Simulation summary

NiScO3 (space group R3) by r²SCAN+U => spin-induced phonon frequency shift at the Gamma point 66 cm-1, min ω_opt(Γ) over both magnetic orders 198 cm-1